formula & system & method & remark & result \\
\hline
amorphous SiO$_2$ surface bearing 4.1 OH groups per nm² & reaction [C6H4N3]* + HfCp(NMe2)3 → NMe2* + [C6H4N3]Hf(C5H5)(NMe2)2 (HfCp(NMe2)3 = (cyclopentadienyl)tris(dimethylamido)hafnium) at a full inhibitor layer of benzotriazole (bound by benzotriazole + OH* → C6H4N3* + H2O; 2.1 per nm²), supercell area of 1.45 nm² & ωB97M-V//r²SCAN+rVV10 & not checked against measurements; an unconfirmed saddle; one patch of a glass that a learned potential made; the slab has a lower form & transition-state energy (relative to the separated reactants) -0.14 eV; activation barrier (from the adsorbed state) 0.99 eV \\
amorphous HfO$_2$ surface bearing 6.7 OH groups per nm² & reaction O-[C3H9Si]* + Hf(NMe2)4 → O-Hf(NMe2)3* + [C3H9Si]NMe2 (Hf(NMe2)4 = tetrakis(dimethylamido)hafnium) at a full inhibitor layer of (dimethylamino)trimethylsilane (bound by SiMe3(NMe2) + H* → SiC3H9* + C2H7N; 2.5 per nm²), less one molecule per cell,, supercell area of 1.19 nm² & ωB97M-V//r²SCAN+rVV10 & not checked against measurements; from a constrained structure, not a true saddle; one patch of a glass that a learned potential made; other bonds change too & transition-state energy (relative to the separated reactants) 0.38 eV; activation barrier (from the adsorbed state) 1.53 eV \\
amorphous phase of ZrO$_2$ & reaction Zr-O + H2 → Zr-H + H-O of one molecule with one Zr-O bond, one site chosen for a low-lying TS, d(Zr–O) = 2.01 Å, ∠Zr–O–Zr = 150°, 7 O on the attacked Zr, 2 Zr on the leaving O & r²SCAN+rVV10 & barely checked against measurements; a learned potential made the glass; other bonds change too; probably about 0.2 eV too low, to judge by coupled cluster on molecules; the search is unsure in glasses with a metal; the attacked bond doesn't fully break & transition-state energy (relative to the free gas and the empty glass) 0.87 eV; activation barrier (from the molecule's lowest state beside the bond) 0.60 eV \\
amorphous Ta2O5 with 4.7 OH per nm² & reaction [C2H3O2]* + Ru(tmm)(CO)3 → [C2H3O2]Ru(tmm)(CO)2* + CO (Ru(tmm)(CO)3 = tricarbonyl(trimethylenemethane)ruthenium) at a full inhibitor layer of acetic acid (bound by AcOH + OH* → C2H3O2* + H2O; 3.9 per nm²), 1.27 nm² cell & HSE06-D3(BJ)//r²SCAN+rVV10 & not checked against measurements; from a constrained structure, not a true saddle; one patch of a glass that a learned potential made; the slab has a lower form & transition-state energy (relative to the separated reactants) 1.11 eV; activation barrier (from the adsorbed state) 2.00 eV \\
NH$_2$/NH-terminated amorphous Si$_3$N$_4$ (4.3 NH$_2$/nm², 4.3 NH/nm²) & reaction N-H* + Hf(MeCp)2Me(OMe) → N-Hf(MeCp)2(OMe)* + CH4 (Hf(MeCp)2Me(OMe) = methoxo(methyl)bis(methylcyclopentadienyl)hafnium) at a full inhibitor layer of acetic acid (bound by AcOH + NH2* → C2H3O2* + NH3; 4.3 per nm²), supercell area of 1.16 nm² & optB88-vdW//r²SCAN+rVV10 & not checked against measurements; a spectator ligand has slipped on or left its metal; its edge-sharing tetrahedra may be unusually reactive; one patch of a glass that a learned potential made; the slab has a lower form & transition-state energy (relative to the separated reactants) 1.50 eV; activation barrier (from the adsorbed state) 2.61 eV; shift of the transition-state energy by the inhibitor (inhibited less uninhibited surface, each at its best site) 1.65 eV; reaction energy (from the separated reactants to the adsorbed products) 0.26 eV; reaction energy (from the separated reactants to the separated products) -0.59 eV \\
H$_{12}$Si$_{108}$ model of a-Si:H with 10% H & reaction Si-Si + NH3 → Si-NH2 + H-Si of one molecule with one Si-Si bond, lowest of all such bonds tested & r²SCAN+rVV10 & barely checked against measurements; a learned potential made the glass; some cells of the glass have a lower form; probably about 0.2 eV too low, to judge by coupled cluster on molecules; the energy may include a settling of the glass & transition-state energy (relative to the free gas and the empty glass) 0.27 eV \\
wurtzite CoO(0001) with 5.7 bridging OH per nm² (a model of native cobalt oxide) & reaction O-H* + Ru(EtCp)2 → O-Ru(EtCp)* + EtCpH (Ru(EtCp)2 = bis(ethylcyclopentadienyl)ruthenium) at a full inhibitor layer of acetic acid (bound by AcOH + OH* → C2H3O2* + H2O; 5.7 per nm²), less one molecule per cell,, supercell area of 1.40 nm² & optB88-vdW//r²SCAN+rVV10 & not checked against measurements; from a constrained structure, not a true saddle; this method nearly closes the oxide's gap & transition-state energy (relative to the separated reactants) 2.40 eV; activation barrier (from the adsorbed state) 3.40 eV; shift of the transition-state energy by the inhibitor (inhibited less uninhibited surface, each at its best site) 1.78 eV \\
bare TiN(100) & reaction Ru(EtCp)2 → C14H17Ru* + H* (by C-H scission, on the surface's metal atoms; Ru(EtCp)2 = bis(ethylcyclopentadienyl)ruthenium) at a full inhibitor layer of butylamine (bound by BuNH2 → C4H10N* + ½ H2; 5.6 per nm²), 1.78 nm² cell & optB88-vdW//r²SCAN+rVV10 & not checked against measurements; a higher saddle may lie on the way; from a constrained structure, not a true saddle; other bonds change too & transition-state energy (relative to the separated reactants) 2.35 eV; shift of the transition-state energy by the inhibitor (inhibited less uninhibited surface, each at its best site) 2.14 eV \\